Calculated properties

Task: estimate the LAK result for Ta3CN2 (space group Amm2) (remark: doubtful: it includes the strain energy of another functional's geometry).
Answer: E_f -0.98 eV/atom

Task: estimate the DFT (PBEsol) result for cubic W-Al compound W3Al (space group Pm-3n) (on the lattice of V3Al).
Answer: mean nearest-neighbour (NN) spacing 2.446 Å and average nearest-neighbor distance at the 14-coordinate W site 2.761 Å

Task: estimate the HSE06 hybrid DFT result for orthorhombic SnSiO4 (space group Cmmm) (+2.4% biaxial strain in the (001) plane).
Answer: theoretical band gap 3.35 eV

Q: What does DFT (PBE) give for rhombohedral magnesium manganese sulfide (MgMn4S6) (space group R-3) (-1.2% biaxial strain in the (0001) plane)?
A: The electronic density of states near the Fermi level (within about 0.4 eV) is 0.561 states/eV per atom, the spin polarization near the Fermi level is -1.65 % and the maximum spin magnetic moment on a single atom is 3.160 μ_B.